Computed values

## two-atom system of uncharged Mg and Cd in free space, lowest electronic state found
scalar-relativistic r²SCAN results
ΔE from the lowest to the next-lowest electronic configuration found at R = 1.1 Å: 0.05 eV
ΔE from the lowest to the next-lowest electronic configuration found at R = 1.2 Å: 0.26 eV
ΔE from the lowest to the next-lowest electronic configuration found at R = 1.3 Å: 0.49 eV
ΔE from the lowest to the next-lowest electronic configuration found at R = 1.4 Å: 0.48 eV
ΔE from the lowest to the next-lowest electronic configuration found at R = 1.5 Å: 0.34 eV
ΔE from the lowest to the next-lowest electronic configuration found at R = 1.6 Å: 0.20 eV

## two-atom system of uncharged Na and Rb in free space, lowest electronic state found
scalar-relativistic r²SCAN results
ΔE from the lowest to the next-lowest electronic configuration found at R = 1.1 Å: 0.92 eV
ΔE from the lowest to the next-lowest electronic configuration found at R = 2 Å: 0.99 eV
ΔE from the lowest to the next-lowest electronic configuration found at R = 2.2 Å: 0.96 eV
ΔE from the lowest to the next-lowest electronic configuration found at R = 2.4 Å: 0.93 eV
ΔE from the lowest to the next-lowest electronic configuration found at R = 2.6 Å: 0.90 eV
ΔE from the lowest to the next-lowest electronic configuration found at R = 2.8 Å: 0.87 eV

## two-atom system of uncharged In and Xe in free space, lowest electronic state found
scalar-relativistic r²SCAN results
ΔE from the lowest to the next-lowest electronic configuration found at R = 1 Å: 0.64 eV
ΔE from the lowest to the next-lowest electronic configuration found at R = 3 Å: 0.96 eV
ΔE from the lowest to the next-lowest electronic configuration found at R = 3.25 Å: 0.64 eV
ΔE from the lowest to the next-lowest electronic configuration found at R = 3.5 Å: 0.40 eV

## two-atom system of uncharged Se and Ru in free space, lowest electronic state found
scalar-relativistic r²SCAN results
ΔE from the lowest to the next-lowest electronic configuration found at R = 1.6 Å: 0.20 eV
ΔE from the lowest to the next-lowest electronic configuration found at R = 1.8 Å: 0.31 eV
ΔE from the lowest to the next-lowest electronic configuration found at R = 2 Å: 0.64 eV

## two-atom system of uncharged Rb and Lu in free space, lowest electronic state found
scalar-relativistic r²SCAN results
ΔE from the lowest to the next-lowest electronic configuration found at R = 3 Å: 0.38 eV
ΔE from the lowest to the next-lowest electronic configuration found at R = 3.25 Å: 0.18 eV

## an isolated pair of neutral Tc and In atoms, lowest electronic state found
scalar-relativistic r²SCAN results
ΔE from the lowest to the next-lowest electronic configuration found at R = 0.35 Å: 0.64 eV
ΔE from the lowest to the next-lowest electronic configuration found at R = 0.4 Å: 0.70 eV
ΔE from the lowest to the next-lowest electronic configuration found at R = 0.45 Å: 0.59 eV
ΔE from the lowest to the next-lowest electronic configuration found at R = 0.5 Å: 0.06 eV
ΔE from the lowest to the next-lowest electronic configuration found at R = 0.7 Å: 0.83 eV
ΔE from the lowest to the next-lowest electronic configuration found at R = 0.8 Å: 0.55 eV

## two-atom system of uncharged V and Au in free space, lowest electronic state found
scalar-relativistic r²SCAN results
ΔE from the lowest to the next-lowest electronic configuration found at R = 1.6 Å: 0.66 eV
ΔE from the lowest to the next-lowest electronic configuration found at R = 1.8 Å: 0.21 eV
ΔE from the lowest to the next-lowest electronic configuration found at R = 2 Å: 0.03 eV
ΔE from the lowest to the next-lowest electronic configuration found at R = 2.2 Å: 0.04 eV

## two-atom system of uncharged Y and Ba in free space, lowest electronic state found
scalar-relativistic r²SCAN results
ΔE from the lowest to the next-lowest electronic configuration found at R = 0.5 Å: 0.44 eV
ΔE from the lowest to the next-lowest electronic configuration found at R = 0.6 Å: 0.29 eV
ΔE from the lowest to the next-lowest electronic configuration found at R = 0.7 Å: 0.07 eV
ΔE from the lowest to the next-lowest electronic configuration found at R = 0.8 Å: 0.91 eV
ΔE from the lowest to the next-lowest electronic configuration found at R = 0.9 Å: 0.97 eV
ΔE from the lowest to the next-lowest electronic configuration found at R = 1.2 Å: 0.09 eV

## two-atom system of uncharged Zr and Pb in free space, lowest electronic state found
scalar-relativistic r²SCAN results
ΔE from the lowest to the next-lowest electronic configuration found at R = 0.8 Å: 0.84 eV
ΔE from the lowest to the next-lowest electronic configuration found at R = 0.9 Å: 0.82 eV
ΔE from the lowest to the next-lowest electronic configuration found at R = 1 Å: 0.82 eV
ΔE from the lowest to the next-lowest electronic configuration found at R = 1.1 Å: 0.82 eV
ΔE from the lowest to the next-lowest electronic configuration found at R = 1.2 Å: 0.81 eV
ΔE from the lowest to the next-lowest electronic configuration found at R = 1.3 Å: 0.72 eV

## two-atom system of uncharged As and Rb in free space, lowest electronic state found
scalar-relativistic r²SCAN results
ΔE from the lowest to the next-lowest electronic configuration found at R = 0.4 Å: 0.61 eV
ΔE from the lowest to the next-lowest electronic configuration found at R = 0.7 Å: 0.24 eV
ΔE from the lowest to the next-lowest electronic configuration found at R = 0.8 Å: 0.97 eV
ΔE from the lowest to the next-lowest electronic configuration found at R = 2.2 Å: 0.11 eV
ΔE from the lowest to the next-lowest electronic configuration found at R = 2.4 Å: 0.62 eV
ΔE from the lowest to the next-lowest electronic configuration found at R = 2.6 Å: 0.31 eV

## two-atom system of uncharged C and Zr in free space, lowest electronic state found
scalar-relativistic r²SCAN results
ΔE from the lowest to the next-lowest electronic configuration found at R = 1.1 Å: 0.49 eV
ΔE from the lowest to the next-lowest electronic configuration found at R = 1.2 Å: 0.80 eV
ΔE from the lowest to the next-lowest electronic configuration found at R = 1.3 Å: 0.87 eV
ΔE from the lowest to the next-lowest electronic configuration found at R = 1.4 Å: 0.67 eV
ΔE from the lowest to the next-lowest electronic configuration found at R = 1.5 Å: 0.37 eV

## an isolated pair of neutral Na and Ba atoms, lowest electronic state found
scalar-relativistic r²SCAN results
ΔE from the lowest to the next-lowest electronic configuration found at R = 2 Å: 0.16 eV
ΔE from the lowest to the next-lowest electronic configuration found at R = 2.2 Å: 0.14 eV
ΔE from the lowest to the next-lowest electronic configuration found at R = 2.4 Å: 0.19 eV
ΔE from the lowest to the next-lowest electronic configuration found at R = 2.6 Å: 0.28 eV
ΔE from the lowest to the next-lowest electronic configuration found at R = 2.8 Å: 0.17 eV
ΔE from the lowest to the next-lowest electronic configuration found at R = 3.25 Å: 0.18 eV

## an isolated pair of neutral Ne and Mn atoms, lowest electronic state found
scalar-relativistic r²SCAN results
ΔE from the lowest to the next-lowest electronic configuration found at R = 0.25 Å: 0.82 eV
ΔE from the lowest to the next-lowest electronic configuration found at R = 0.3 Å: 0.02 eV
ΔE from the lowest to the next-lowest electronic configuration found at R = 0.35 Å: 0.66 eV
ΔE from the lowest to the next-lowest electronic configuration found at R = 0.4 Å: 0.13 eV
ΔE from the lowest to the next-lowest electronic configuration found at R = 0.45 Å: 0.27 eV
ΔE from the lowest to the next-lowest electronic configuration found at R = 0.5 Å: 0.55 eV

## two-atom system of uncharged Te and La in free space, lowest electronic state found
scalar-relativistic r²SCAN results
ΔE from the lowest to the next-lowest electronic configuration found at R = 1.2 Å: 0.12 eV
ΔE from the lowest to the next-lowest electronic configuration found at R = 1.4 Å: 0.38 eV
ΔE from the lowest to the next-lowest electronic configuration found at R = 1.5 Å: 0.92 eV
ΔE from the lowest to the next-lowest electronic configuration found at R = 1.6 Å: 0.52 eV
ΔE from the lowest to the next-lowest electronic configuration found at R = 1.8 Å: 0.01 eV
ΔE from the lowest to the next-lowest electronic configuration found at R = 2 Å: 0.51 eV

## two-atom system of uncharged S and Br in free space, lowest electronic state found
scalar-relativistic r²SCAN results
ΔE from the lowest to the next-lowest electronic configuration found at R = 0.7 Å: 0.60 eV
ΔE from the lowest to the next-lowest electronic configuration found at R = 0.8 Å: 0.43 eV
ΔE from the lowest to the next-lowest electronic configuration found at R = 0.9 Å: 0.74 eV

## an isolated pair of neutral Be and Xe atoms, lowest electronic state found
scalar-relativistic r²SCAN results
ΔE from the lowest to the next-lowest electronic configuration found at R = 1.2 Å: 0.02 eV
ΔE from the lowest to the next-lowest electronic configuration found at R = 1.3 Å: 0.05 eV
ΔE from the lowest to the next-lowest electronic configuration found at R = 1.4 Å: 0.03 eV
ΔE from the lowest to the next-lowest electronic configuration found at R = 1.5 Å: 0.01 eV
ΔE from the lowest to the next-lowest electronic configuration found at R = 1.8 Å: 0.09 eV
ΔE from the lowest to the next-lowest electronic configuration found at R = 2 Å: 0.34 eV

## two-atom system of uncharged Kr and La in free space, lowest electronic state found
scalar-relativistic r²SCAN results
ΔE from the lowest to the next-lowest electronic configuration found at R = 1.1 Å: 0.31 eV
ΔE from the lowest to the next-lowest electronic configuration found at R = 1.2 Å: 0.02 eV
ΔE from the lowest to the next-lowest electronic configuration found at R = 1.3 Å: 0.15 eV
ΔE from the lowest to the next-lowest electronic configuration found at R = 1.4 Å: 0.45 eV
ΔE from the lowest to the next-lowest electronic configuration found at R = 1.5 Å: 0.49 eV
ΔE from the lowest to the next-lowest electronic configuration found at R = 1.6 Å: 0.06 eV

## two-atom system of uncharged P and Ar in free space, lowest electronic state found
scalar-relativistic r²SCAN results
ΔE from the lowest to the next-lowest electronic configuration found at R = 0.9 Å: 0.15 eV
ΔE from the lowest to the next-lowest electronic configuration found at R = 2 Å: 1 eV
ΔE from the lowest to the next-lowest electronic configuration found at R = 2.2 Å: 0.02 eV
ΔE from the lowest to the next-lowest electronic configuration found at R = 2.4 Å: 0.70 eV

## two-atom system of uncharged In and Pb in free space, lowest electronic state found
scalar-relativistic r²SCAN results
ΔE from the lowest to the next-lowest electronic configuration found at R = 0.4 Å: 0.62 eV
ΔE from the lowest to the next-lowest electronic configuration found at R = 0.45 Å: 0.17 eV
ΔE from the lowest to the next-lowest electronic configuration found at R = 0.5 Å: 0.59 eV
ΔE from the lowest to the next-lowest electronic configuration found at R = 0.6 Å: 0.43 eV
ΔE from the lowest to the next-lowest electronic configuration found at R = 0.7 Å: 0.95 eV
ΔE from the lowest to the next-lowest electronic configuration found at R = 0.8 Å: 0.07 eV

## two-atom system of uncharged Mn and Ge in free space, lowest electronic state found
scalar-relativistic r²SCAN results
ΔE from the lowest to the next-lowest electronic configuration found at R = 0.3 Å: 0.57 eV
ΔE from the lowest to the next-lowest electronic configuration found at R = 0.8 Å: 0.86 eV
ΔE from the lowest to the next-lowest electronic configuration found at R = 0.9 Å: 0.48 eV
ΔE from the lowest to the next-lowest electronic configuration found at R = 1 Å: 0.57 eV
ΔE from the lowest to the next-lowest electronic configuration found at R = 1.1 Å: 0.05 eV
ΔE from the lowest to the next-lowest electronic configuration found at R = 1.2 Å: 0.62 eV

## two-atom system of uncharged Be and Hg in free space, lowest electronic state found
scalar-relativistic r²SCAN results
ΔE from the lowest to the next-lowest electronic configuration found at R = 2.2 Å: 0.93 eV

## two-atom system of uncharged La and Lu in free space, lowest electronic state found
scalar-relativistic r²SCAN results
ΔE from the lowest to the next-lowest electronic configuration found at R = 0.6 Å: 0.90 eV
ΔE from the lowest to the next-lowest electronic configuration found at R = 0.7 Å: 0.79 eV
ΔE from the lowest to the next-lowest electronic configuration found at R = 0.8 Å: 0.51 eV
ΔE from the lowest to the next-lowest electronic configuration found at R = 0.9 Å: 0.83 eV
ΔE from the lowest to the next-lowest electronic configuration found at R = 1 Å: 0.82 eV
ΔE from the lowest to the next-lowest electronic configuration found at R = 1.1 Å: 0.79 eV

## two-atom system of uncharged Ti and Cr in free space, lowest electronic state found
scalar-relativistic r²SCAN results
ΔE from the lowest to the next-lowest electronic configuration found at R = 0.2 Å: 0.11 eV
ΔE from the lowest to the next-lowest electronic configuration found at R = 0.25 Å: 0.39 eV
ΔE from the lowest to the next-lowest electronic configuration found at R = 0.4 Å: 0.59 eV
ΔE from the lowest to the next-lowest electronic configuration found at R = 0.45 Å: 0.07 eV
ΔE from the lowest to the next-lowest electronic configuration found at R = 0.5 Å: 0.47 eV
ΔE from the lowest to the next-lowest electronic configuration found at R = 0.7 Å: 0.04 eV

## two-atom system of uncharged Ni and Br in free space, lowest electronic state found
scalar-relativistic r²SCAN results
ΔE from the lowest to the next-lowest electronic configuration found at R = 1.5 Å: 0.71 eV
ΔE from the lowest to the next-lowest electronic configuration found at R = 1.6 Å: 0.43 eV
ΔE from the lowest to the next-lowest electronic configuration found at R = 1.8 Å: 0.11 eV
ΔE from the lowest to the next-lowest electronic configuration found at R = 2 Å: 0.02 eV